iridium (100) surface, bare before adsorption, with 10.2 × 10¹⁴ O atoms/cm² adsorbed, 1.18 nm² cell by r²SCAN+rVV10 (remark: a rebuilt layer, which a real surface needn't reach) → number of broken back bonds per cell 8